We ran a collision-limit estimate on ωB97M(2)//PBE0-D3(BJ) with Lindemann falloff on the gas-phase reaction Al(N(CH3)2)2Cl → Al(N(CH3)2)2 + Cl (remark: not checked against measurements) and found that its log10 of the upper limit to the rate constant in s⁻¹ at 300 °C in 100 Pa of N2 is -29.3.
We ran a collision-limit estimate on ωB97M(2)//PBE0-D3(BJ) with Lindemann falloff on the gas-phase reaction Nb(CH3O)5 → Nb(CH3O)4 + CH3O (remark: not checked against measurements) and found that its log10 of the upper limit to the rate constant in s⁻¹ at 300 °C in 100 Pa of N2 is -15.7.
We ran a collision-limit estimate on r²SCAN-D4//PBE0-D3(BJ) with Lindemann falloff on the gas-phase reaction cyclo[C(O)CH2CHCHCHCHCHCH] → cyclo[C(O)CHCHCHCHCHCHCH] + H (remark: not checked against measurements; a species has a lower, rearranged form) and found that its log10 of the upper limit to the rate constant in s⁻¹ at 300 °C in 100 Pa of N2 is -13.9.
When the gas-phase reaction CH2CHNCH2 → CH2CNCH2 + H is calculated with a collision-limit estimate on r²SCAN-D4//PBE0-D3(BJ) with Lindemann falloff (remark: not checked against measurements), the log10 of the upper limit to the rate constant in s⁻¹ at 300 °C in 100 Pa of N2 is -16.0.
We ran a collision-limit estimate on ωB97M(2)//PBE0-D3(BJ) with Lindemann falloff on the gas-phase reaction Al(CH3CH(CH2)CH3)2(MeCp) → Al(CH3CH(CH2)CH3)(CH3CHCH2)(MeCp) + CH3 (remark: not checked against measurements) and found that its log10 of the upper limit to the rate constant in s⁻¹ at 300 °C in 100 Pa of N2 is -12.1.
We ran transition-state theory on CCSD(T)//PBE0-D3(BJ) with Lindemann falloff on the gas-phase reaction Al(MeCp)Cl2 → AlHCl2 + cyclo[C(CH2)CHCHCHCH] (remark: the same calculation in ωB97M-V missed its lab check on main-group rates; a bond opens before this saddle, over an unknown barrier) and found that its log10 of the upper limit to the rate constant in s⁻¹ at 300 °C in 100 Pa of N2 is -6.3.
When the gas-phase reaction RhO2 → RhO + O is calculated with a collision-limit estimate on PBE0-D3(BJ) with Lindemann falloff (remark: not checked against measurements), the log10 of the upper limit to the rate constant in s⁻¹ at 300 °C in 100 Pa of N2 is -25.0.
We ran a collision-limit estimate on ωB97M-V//PBE0-D3(BJ) with Lindemann falloff on the gas-phase reaction ZnCl2 → ZnCl + Cl (remark: not checked against measurements) and found that its log10 of the upper limit to the rate constant in s⁻¹ at 300 °C in 100 Pa of N2 is -27.7.
We ran transition-state theory on ωB97M-V//PBE0-D3(BJ) with Lindemann falloff on the gas-phase reaction Ru(Me-amd)2(CO)2 → RuH(Me-amd)(CO)2 + CH3NC(CH3)NCH2 (Me-amd: N,N'-dimethylacetamidinate) (remark: this method missed its lab check on main-group rates; the saddle lies below the separated products; a bond opens before this saddle, over an unknown barrier) and found that its log10 of the upper limit to the rate constant in s⁻¹ at 300 °C in 100 Pa of N2 is 0.9.
We ran a collision-limit estimate on CCSD(T)//PBE0-D3(BJ) with Lindemann falloff on the gas-phase reaction SiH2I2 → SiH2I + I (remark: not checked against measurements) and found that its log10 of the upper limit to the rate constant in s⁻¹ at 300 °C in 100 Pa of N2 is -12.9.
When the gas-phase reaction WO2F2 → WO2F + F is calculated with a collision-limit estimate on ωB97M(2)//PBE0-D3(BJ) with Lindemann falloff (remark: not checked against measurements), the log10 of the upper limit to the rate constant in s⁻¹ at 300 °C in 100 Pa of N2 is -35.6.
We ran a collision-limit estimate on ωB97M(2)//PBE0-D3(BJ) with Lindemann falloff on the gas-phase reaction Al(CH3CH(CH2)CH3)2(iPr-amd) → Al(CH3CH(CH3)NC(CH3)NCHCH3)(CH3CH(CH2)CH3)2 + CH3 (iPr-amd: N,N'-diisopropylacetamidinate) (remark: not checked against measurements) and found that its log10 of the upper limit to the rate constant in s⁻¹ at 300 °C in 100 Pa of N2 is -10.5.
When the gas-phase reaction cyclo[C(CCH)CHCHCHCHCH] → cyclo[C(CCH)CHCCHCHCH] + H is calculated with a collision-limit estimate on ωB97M(2)//PBE0-D3(BJ) with Lindemann falloff (remark: not checked against measurements), the log10 of the upper limit to the rate constant in s⁻¹ at 300 °C in 100 Pa of N2 is -26.1.
We ran a collision-limit estimate on ωB97M(2)//PBE0-D3(BJ) with Lindemann falloff on the gas-phase reaction MoOF → MoO + F (remark: not checked against measurements) and found that its log10 of the upper limit to the rate constant in s⁻¹ at 300 °C in 100 Pa of N2 is -43.6.
We ran a collision-limit estimate on ωB97M-V//PBE0-D3(BJ) with Lindemann falloff on the gas-phase reaction WOI → WO + I (remark: not checked against measurements; spin-orbit coupling is treated only roughly; a ground state's spin is unsure) and found that its log10 of the upper limit to the rate constant in s⁻¹ at 300 °C in 100 Pa of N2 is -16.3.
We ran a collision-limit estimate on CCSD(T)//PBE0-D3(BJ) with Lindemann falloff on the gas-phase reaction Ru(cymene)(chd) → Ru(cymene) + chd (chd: 1,3-cyclohexadiene, cymene: p-cymene) (remark: not checked against measurements; the products need a change of spin) and found that its log10 of the upper limit to the rate constant in s⁻¹ at 300 °C in 100 Pa of N2 is -13.8.